We ran PBEsol on the band of the S-C stretch of CH2 bonded to C and S (one mode per cell) at the reacting site after the step EtSH → SEt* + H* (EtSH dissociates at a bond to H) on clean Co(0001) (lateral cell size 0.8 nm²) (remark: the product may have lower forms) and found that its mean length of the stretching bonds is 1.836 Å. We ran r²SCAN on the (F(O)–V(Ge)) defect complex in α-quartz GeO2 (charge -1, atom: Ge with 1 F at 1.72 Å and 3 O at 1.74 to 1.75 Å, 1.7 Å from the defect) and found that its Bader charge of Ge (ground state) is 2.56 e and its change in the Bader charge of Ge (from the perfect crystal) is 0.04 e. When an O atom (neighbours Ga at 1.86 Å (which has 5 O), Ga at 1.93 Å (5 O), In at 2.44 Å (6 O); 2.87 Å from the defect) at an O vacancy (charge +2; the missing O was bonded to 1 In and 2 Ga; nearest metals Ga at 2.1 Å, Ga at 2.4 Å, Ga at 2.8 Å, In at 3.2 Å and Ga at 3.4 Å) in amorphous In-Ga oxide (In:Ga = 1:2) (1 eV broadening, energy scale calibrated to ZnO's measured peak) is calculated with r2SCAN with a full core hole (remark: such values missed their lab check; a learned potential made the glass; includes a lasting rearrangement of the glass), the onset of the O K-edge absorption (where the cross-section reaches 0.25 Mb) is 531.34 eV, the centroid of the O K-edge absorption (over 528 to 548 eV) is 538.36 eV, the peak energy of the O K-edge absorption (1st of 4 peaks) is 532.6 eV, the peak energy of the O K-edge absorption (2nd of 4 peaks) is 536.0 eV, the peak energy of the O K-edge absorption (3rd of 4 peaks) is 538.2 eV and the peak energy of the O K-edge absorption (4th of 4 peaks) is 547.0 eV. When the (Al(Sn)–Nb(Sn)) defect complex in tetragonal rutile SnO2 (most stable configuration of each charge state) is calculated with DD-r2SCAN (remark: not checked against measurements), the relaxation volume (charge 0) is -9.3 Å³, the slope of the formation energy with tensile biaxial strain in the (001) plane (charge 0) is 108 meV/% and the slope of the formation energy with tensile strain under uniaxial stress along [100] (charge 0) is 21 meV/%. When 4H-SiC(11-20), originally bare, with an adsorbed HCl density of 7.5 nm⁻² (lateral cell area of 1.07 nm²) is calculated with r2SCAN+rVV10, the mean Bader charge (added H bonded to 1 C) is 0.09 e and the mean H-C bond length (added H bonded to 1 C) is 1.094 Å. When a Ga atom (bonded to 4 O; to 5 O without the defect; 2.35 Å from the defect) at an O vacancy (charge 0; the missing O was bonded to 3 Ga; nearest metals Ga at 1.5 Å, Ga at 1.5 Å, Ga at 2.4 Å, Ga at 2.9 Å and Ga at 3.3 Å) in amorphous GaZnO_x (Ga/Zn = 5/1) is calculated with HSE06 on r2SCAN geometries (remark: such values missed their lab check; a learned potential made the glass), the quadrupole coupling C_Q of ⁷¹Ga is 27.1 MHz. When Se(O) in trigonal YOF is calculated with r²SCAN, the Bader charge of the Se atom (defect charge -3) is -1.25 e and the Bader charge of the Se atom (defect charge -4) is -1.27 e. When the reaction iPr-dad* → CH3CH(CH3)NCHCH* + CH3CH(CH3)N* on Al-terminated NiAl(100) (iPr-dad: 1,4-diisopropyl-1,4-diazabutadiene) is calculated with harmonic transition-state theory on r2SCAN+rVV10//rev-vdW-DF2 (remark: the same calculation in rev-vdW-DF2 missed its lab check on barriers), the log10 of the forward rate constant in s⁻¹ (200 °C) is 7.0, the log10 of the forward rate constant in s⁻¹ (300 °C) is 8.1, the log10 of the forward rate constant in s⁻¹ (400 °C) is 8.9, the log10 of the backward rate constant in s⁻¹ (300 °C, per site at unit coverages) is 0.1 and the log10 of the reaction probability per collision from the gas (300 °C) is 0.0. We ran HSE06 on r2SCAN geometries on an O atom (bonded to 2 In, 1 Ga and 1 Zn; 2.96 Å from the defect) at an O vacancy (charge 0; the missing O was bonded to 4 In; nearest metals In at 1.6 Å, In at 1.9 Å, In at 2.0 Å, In at 2.7 Å and In at 3.6 Å) in amorphous indium gallium zinc oxide with an atomic ratio of In:Ga:Zn = 4:1:1 (remark: such values missed their lab check; a learned potential made the glass; the sign means little, as η is near 1) and found that its quadrupole coupling C_Q of ¹⁷O is -1.94 MHz. When the reaction Zr(CH3O)(MeCp)2(CH3)(g) + 2 [AlCl3]2(g) + 5/2 H2(g) → ZrAl3(s) + Al(CH3)Cl2(g) + 2 cyclo[C(CH2)CHCHCHCH](g) + CO(g) + 10 HCl(g) is calculated with rev-vdW-DF2 (remark: this method missed its lab check, putting depositions too far uphill), the electronic reaction energy is 18.27 eV, the reaction free energy with each gas at 1 bar (200 °C) is 11.54 eV, the reaction free energy with each gas at 1 bar (300 °C) is 10.30 eV and the reaction free energy with each gas at 1 bar (400 °C) is 9.07 eV. When the ligand transfer F* + Hacac → acac* + HF, which hands acac to a top Ga atom (originally bonded to 5 F) on amorphous GaF3 (lateral cell area of 1.39 nm²) is calculated with rev-vdW-DF2//r2SCAN+rVV10 (remark: r2SCAN+rVV10 missed its lab check on barriers; a lower path may exist; one site of one small amorphous model; other bonds change too; the product has a lower form), the overall barrier (largest rise from any state to a later one, desorption included) is 1.47 eV. We ran r2SCAN with HSE06 band edges on La(Al) in ordered AlSb0.125As0.875 in F-43m (ordered alloy, 16e, As×4 at 2.48 Å on average) (remark: a lower state may be missing) and found that its only stable charge is 0.00 e. We ran r2SCAN molecular dynamics on the recoil ejection of Cl from the surface of initially bare Mo(110), then modified (added Cl: 1.2 per nm²) (kick along the outward normal to the Cl atom, which has 3 Cl-Mo bonds to the surface and is outermost, 0.84 nm² cell at 0 K, one trajectory after a recoil of 4.639 eV) and found that its rise of the Cl (at 10.36 fs) is 0.51 Å, its rise of the Cl (at 22.64 fs) is 1.04 Å, its rise of the Cl (at 37.2 fs) is 1.57 Å, its rise of the Cl (at 51.69 fs) is 2.01 Å, its rise of the Cl (at 72.54 fs) is 2.54 Å and its rise of the Cl (at 97.24 fs) is 3.08 Å. We ran PBEsol ΔSCF on r2SCAN+rVV10 geometries on a surface O atom (bonded to H and 2 Hf; 0.4 Å below the adsorbate-free surface's top heavy atom) beside reacted MeOH (split into CH3O (on Hf) and H (on O)) on bare amorphous HfO2 (coverage 0.84 per nm²) (remark: its lab check passed, but had no case like this; one small patch, and a learned potential made the glass; other products may be lower) and found that its core-level O 1s binding energy (from the vacuum level of the adsorbate-free surface, calibrated to one measured line) is 537.30 eV and its core-level O 1s binding-energy shift (relative to the substrate's own line) is 1.53 eV. When the reaction N2H4* → 2 NH2* on Ir(111) precovered with 2.9 CH2CHCH2 per nm² (1.03 nm² cell) is calculated with optB88-vdW//rev-vdW-DF2 (remark: not checked against measurements), the reaction energy (each species adsorbed separately) is -1.25 eV. We ran r2SCAN with a full core hole on an O atom (neighbours Ga at 1.81 Å (which has 4 O), Ga at 1.84 Å (4 O), Ga at 1.90 Å (5 O)) in amorphous GaZnO_x (Ga/Zn = 2/1) (sample 1, generated by quenching, no defect introduced, smeared by 1 eV, energy axis anchored to the peak position measured for ZnO) (remark: such values missed their lab check; a learned potential made the glass) and found that its onset of the O K-edge absorption (where the cross-section reaches 0.25 Mb) is 533.33 eV, its centroid of the O K-edge absorption (over 528 to 548 eV) is 538.99 eV, its peak energy of the O K-edge absorption (1st of 2 peaks) is 535.2 eV and its peak energy of the O K-edge absorption (2nd of 2 peaks) is 537.9 eV. We ran rev-vdW-DF2 on hydrogen loss from adsorbed CH3CH(CH3)NH (CH3CH(CH3)NH* → CH3CH(CH3)N* + H*) on the Ni/Si-terminated NiSi(010) slab with bulk axes b < a < c and found that its N-H distance in the transition state (breaking bond) is 1.54 Å, its magnitude of the transition state's imaginary frequency (rigid slab) is 1122 cm-1, its net Bader charge on the adsorbate in the transition state is -1.18 e and its zero-point correction to the forward barrier is -0.22 eV. When a Si atom (bonded to 4 N at 1.71 to 1.81 Å; 1.8 Å from the defect's centre; 4.3 Å into the amorphous Si3N4 from the interface at the N face (000-1) of Al0.25Ga0.75N) at an N dangling bond (backed by two Si) (charge +1; 3.4 Å into the amorphous Si3N4 from the interface at the N face (000-1) of Al0.25Ga0.75N) in a stack of Si3N4/Al0.25Ga0.75N (polar faces) is calculated with HSE06 ΔSCF (remark: atoms' shifts narrowly missed their lab check; one small model of the interface; the defect has rebonded away from its first site; the frozen core made Si's shifts 12% too large in test molecules), the core-level Si 2p binding-energy shift (relative to the same atom without the defect) is 0.43 eV. We ran LAK on r2SCAN geometries on an O atom (bonded to 3 In and 1 Zn; to 2 In and 2 Zn without the defect; 2.77 Å from the defect) at interstitial H (charge -1; as H on metal; nearest metals Zn at 1.6 Å, Zn at 1.8 Å, Zn at 3.0 Å, Zn at 3.6 Å and Ga at 3.7 Å) in amorphous indium gallium zinc oxide with an atomic ratio of In:Ga:Zn = 3:1:2 (remark: such values missed their lab check; a learned potential made the glass; usually not the lowest form at this charge; includes a lasting rearrangement of the glass; the sign means little, as η is near 1) and found that its quadrupole coupling C_Q of ¹⁷O is 1.67 MHz. We ran r²SCAN on an O atom (bonded to 3 In and 1 Ga; 3.93 Å from the defect) at interstitial H (charge +1; as a hydroxyl; nearest metals In at 2.5 Å, Ga at 2.5 Å, Ga at 2.7 Å, Ga at 3.1 Å and Ga at 3.1 Å) in amorphous InGaO_x (In/Ga = 1/1) (remark: such values missed their lab check; a learned potential made the glass; includes a lasting rearrangement of the glass) and found that its quadrupole coupling C_Q of ¹⁷O is -1.73 MHz and its field-gradient asymmetry η is 0.26. When Tc(Mg) in rock-salt MgO (spin-polarized, total moment 3 μB at charge state +2 and 2 μB at charge state +1) is calculated with HSE06 (remark: the carrier changes its orbital on the way; from an extrapolated curve; such barriers missed their lab check, and real ones can be far lower), the classical capture barrier from the configuration-coordinate curves (electron capture at charge +2) is 1.27 eV. We ran r2SCAN+rVV10 on r2SCAN geometries on decohesion at a (111) layer of boron atoms substituting for silicon in CoSi2 in Fm-3m (CaF2-type structure, B areal density 2.05 nm⁻² or 1 per 4 in-plane primitive cells, neutral supercell, cut between layers spaced 1.53 Å, Si outermost on both faces) (remark: not checked against measurements) and found that its change in the rigid work of separation per B atom (from the pure crystal's) is 0.62 eV, its peak traction (in rigid separation, estimated at r2SCAN's peak opening) is 32.2 GPa and its relative change in the peak traction (from the pure crystal's, estimated at r2SCAN's peak opening) is 1.3 %. We ran r²SCAN on Sc diffusion via vacancies in W in Pm-3n (substitutional on the W site, paired with V_W) (remark: this method missed its lab check on differences between solutes) and found that its activation energy of diffusion with equilibrium vacancies is 6.67 eV and its activation energy of diffusion at a fixed vacancy concentration is 2.91 eV. We ran transition-state theory on HSE06-D3(BJ)//r2SCAN+rVV10 on the ligand transfer F* + In(CH3)3 → CH3* + InF(CH3)2, which hands CH3 to a top Zr atom (originally bonded to 6 F) on (100) crystal plane of beta-phase ZrF4, as a surface (lateral cell area of 1.54 nm²) (remark: r2SCAN+rVV10 missed its lab check on barriers; a lower path may exist; the products lie above the transition state) and found that its log10 of the rate of crossing the barrier in s⁻¹ (from the gas at 1 Torr, per free site, 250 °C) is 4.2, its log10 of the rate of crossing the barrier in s⁻¹ (from the gas at 1 Torr, per free site, 350 °C) is 3.3, its log10 of the rate constant of crossing the barrier in s⁻¹ (from the adsorbed state, 150 °C) is 7.2, its log10 of the rate constant of crossing the barrier in s⁻¹ (from the adsorbed state, 250 °C) is 8.1 and its log10 of the rate constant of crossing the barrier in s⁻¹ (from the adsorbed state, 350 °C) is 8.7. We ran PBEsol ΔSCF on r2SCAN geometries on the (Ti(Zr)–V(O)) defect complex in m-ZrO2 (charge +2, on the O site with 3 Zr at 2.05 to 2.16 Å, atom: Zr with 6 O at 2.04 to 2.23 Å, 2.3 Å from the defect) (remark: such values missed their lab check, which had only other elements) and found that its core-level Zr 3d binding-energy shift (relative to the perfect crystal) is 0.44 eV. We ran HSE06 on the (Mn(Ga)–F(i)) defect complex in α-GaN (charge 0, spin 3/2, about Cs symmetry, nucleus: F with 1 Mn at 1.82 Å and 2 Ga at 2.04 Å, part of the defect, 1.82 Å from the atom with the most spin) (remark: in a test radical the isotropic part was over 25% off the all-electron value) and found that its principal ¹⁹F hyperfine value (smallest in size) is -7.02 MHz, its principal ¹⁹F hyperfine value (middle in size) is 19.7 MHz, its principal ¹⁹F hyperfine value (largest in size) is 30.4 MHz and its core-polarization part of the isotropic ¹⁹F hyperfine coupling is 7.14 MHz. We ran HSE06 on Cu replacing B in zinc-blende BAs (net spin 1 μB at charge -1 and 0 μB at charge -2) (remark: such values missed their lab check) and found that its emission width at 0 K (electron capture at charge -1) is 0.12 eV and its emission width at 0 K (hole capture at charge -2) is 0.12 eV. When a N3≡Ga• dangling bond near the SiO2/GaN polar-face interfaces (0.7 Å into the GaN from interface 1, the Ga face, (0001), of GaN against SiO2, total charge 0, reaction: Ga• + H2 → Ga-H + H) is calculated with HISS (remark: one path at one site in one model; not checked against measurements), the reaction energy from separated reactants to separated products is 1.06 eV. We ran optB88-vdW on rev-vdW-DF2 geometries on an ordered monolayer of the alcohol C12H26O (R-OH → RO* + H*, R = dodecyl, H* on a surface anion) on unpassivated (110) face of rutile-structured TiO2 (remark: not checked against measurements; sensitive to the slab's thickness; a small difference, which magnifies errors; at one density or more, protons moved, so the layer isn't quite the equation's product) and found that its reaction energy per added molecule (on going from 2.61 to 3.49 per nm², negative if favourable) is -2.9 eV. We ran ωB97M-V/SMD//B3LYP-D4 on water attack on cluster-modeled SiGe (SiH2(GeH3)-GeH3) with Si-Ge bond rupture in aqueous solution (6 additional explicit water molecules, pure water, associative mechanism) (remark: this method missed its lab check) and found that its electronic energy of the reactant complex relative to the separated reactants is -27.3 kJ/mol, its electronic energy of the first transition state relative to the separated reactants (Si-O forms and 2 H transfers) is 54.4 kJ/mol, its electronic energy of the first intermediate relative to the separated reactants (adduct) is 46.0 kJ/mol, its electronic energy of the second transition state relative to the separated reactants (Si-Ge breaks) is 50.5 kJ/mol, its electronic energy of the second intermediate relative to the separated reactants (with the bond broken and a new group on the center) is 48.0 kJ/mol and its electronic energy of the third transition state relative to the separated reactants (2 H transfers) is 58.3 kJ/mol. When Fe(Ru) in RuTi in Pm-3m is calculated with r²SCAN (remark: not checked against measurements), the solution energy (against bulk Fe and bulk Ru) is 1.36 eV. We ran PBEsol on r2SCAN+rVV10 geometries on a short-circuited Mo(110)/Hf0.5Zr0.5O2(001)/Mo(110) capacitor with a polar Pca2_1 film (film thickness 8 cation layers, ordered cations, bcc Mo constrained to the film's in-plane lattice, abrupt junctions, one domain, P vs. cubic fluorite, top interface fully Sc-substituted in its last cation plane and deficient by 1/2 O per cation of that plane, P toward the bottom electrode) (remark: not checked against measurements) and found that its out-of-plane electric field in the film (negative if it opposes the polarization) is -5.6 MV/cm.